DFT results

Formula	Symmetry	System	Method	Substitution energy [eV]
tetragonal GaRh2CaSi	P4/nmm	point defect Cu_Ga, site fraction 1/6	MACE-MPA-0 (machine-learned potential)	1.01
orthorhombic Cd2KF5	Immm	point defect O_F (3-fold site), site fraction 1/20	HSE06	3.83